Simulation summary

BaAu2SiSeS3 in P1
functional: r2SCAN+rVV10
elastic constant (C11): 91.3 GPa
elastic constant (C12): 29.5 GPa
elastic constant (C13): 29.6 GPa
elastic constant (C22): 43.0 GPa
elastic constant (C23): 31.2 GPa
elastic constant (C33): 41.4 GPa